Simulation summary

formula; system; method; remark; Bader electron transfer from the defect to the bottom electrode atoms; Bader electron transfer from the defect to the top electrode atoms; Bader charge of the displaced O [e]; distance the moved O sits past the electrode's first metal plane [Å]
a shorted capacitor of polar (Pca21) Hf0.5Zr0.5O2 (001) between Ag(111) electrodes; 8 cation planes thick, ordered alloy, fcc Ag strained to fit the film, abrupt single-domain model, polarization counted from cubic fluorite, polarized from bottom to top, with one O moved from the film's outermost layer into the electrode at the top interface, one per 79 Å², neutral cell; r2SCAN+rVV10; not checked against measurements; -0.02; -0.16; -1.04; 1.01